Simulation summary

amorphous SiO₂ with 1.4 × 10¹⁴ free OH groups/cm², etch step (*O)2SiF2 + HCl(g) → (*O)SiClF2 + *OH (HCl breaking the Si-O back bond; once the site has reacted with 1 HF), Si center, neighbors before reaction F (1.58 Å), F (1.58 Å), O (1.59 Å) and O (1.60 Å), scission of the 1.60 Å bond, 1.45 nm² cell by RPBE//r²SCAN+rVV10 (remark: not checked against measurements; one patch of a glass that a learned potential made; one site of one small amorphous model; the surface is metastable, as it has a lower form) => reactant adsorption energy (negative if bound) 0.14 eV, relative energy of the product (separated reactants = 0) 0.55 eV, energy of reaction from isolated reactants to product at the most favorable site sampled -0.11 eV
hydroxylated (1̄11) facet of monoclinic HfO₂ carrying 2.3 terminal OH per nm², 2.3 bridging OH per nm² and 2.3 H₂O per nm², etch step *Hf + *OH + HF(g) → *Hf-F + H2O(g) (HF turning OH into H2O), surface area of 1.31 nm² per cell by HSE06-D3(BJ)//r²SCAN+rVV10 (remark: not checked against measurements) => adsorption energy before reaction (negative if bound) -0.78 eV, ΔEr from isolated reactants to desorbed products -0.30 eV, ΔE_rxn (separated reactants → separated products, most favourable site found) -0.45 eV, reaction energy from the separated reactants to the adsorbed products, before desorption -1.37 eV